Calculated properties

r2SCAN gives Na3SbCo2O6 in C2/m (remark: doubtful: the run may have ended in a false, metastable or unconverged electronic or spin state) a mean distance to the closest neighbouring atom of 2.102 Å.
r2SCAN gives Ti4Co2Al5 in P2/m a lattice parameter along the a axis of 6.811 Å, a lattice constant b of 2.948 Å, a c of 8.370 Å, a volumetric mass density of 4.402 g/cm3, a mean distance to the closest neighbouring atom of 2.493 Å and a β angle of the conventional unit cell of 94.54 deg.
r2SCAN predicts that Nb2FePtSn2 in I-42d has a bulk modulus K of 171 GPa.
HISS predicts that the (11-20) surface of TlCdInBr6 in P312 (14.0 Å film) has a computed VBM–CBM gap of 4.3 eV.
PBEsol gives the CaTaN2 (11-20) surface in R-3m (9.4 Å thick) a work function Φ of 2.4 eV.
HSE06 gives the AuInSb (11-20) surface in P3m1 (10.1 Å thick) (remark: doubtful: it includes the strain energy of another functional's geometry) a specific surface energy of 0.5 J m⁻².
PBEsol gives the point defect Cs_Ba (site 2 of 2) in Ba3ScNb2O9 in P-3m1 (1/6 substitution) a substitution energy of 2.4 eV.
r2SCAN predicts that the K2OsBr6 (001) surface in C2/m (5.9 Å thick) has a largest local spin magnetic moment μ_spin of 1.408 Bohr magnetons.
BEEF-vdW predicts that BaMgAl2 in C2/m has a cell volume per atom of 30 Å³ per atom.
HSEsol gives FeAlO4 in I41md (remark: not the ground state) a largest local spin magnetic moment μ_spin of 2.526 Bohr magnetons.
HSEsol predicts that the point defect Sn_Y in thortveitite-type Y2Si2O7 (1/6 substitution) has a computed width of the largest electronic gap close to EF of 3.142 eV, a computed HOMO-LUMO energy gap ΔEHL of 1.276 eV, a total spin magnetic moment of the cell of 1 Bohr magnetons and a largest local spin magnetic moment μ_spin of 0.253 Bohr magnetons.
LDA predicts that the (11-20) surface of In3Ga2As4Sb in R3m (4.2 Å film) has an electron affinity χ of 3.8 eV.